## CoSi2(111) without adsorbates, its outer trilayer consisting of one Co plane between two Si planes, surface Si atom (bonded to 3 Co and 2 Si, and to O of the adsorbate; level with the adsorbate-free surface's top heavy atom) beside reacted acetic acid (split into C2H3O (on Co and Si) and OH (on Si)), adsorbate coverage of 0.91 per nm²
r2SCAN+rVV10 results
remark: other products may be lower
shortest Si–Co bond: 2.26 Å
maximum bond distance r_max(Si–Co): 2.32 Å
minimum bond distance r_min(Si–Si): 2.57 Å
max. Si-Si bond distance: 2.59 Å
interatomic distance of the Si-O bond (substrate to adsorbate): 1.66 Å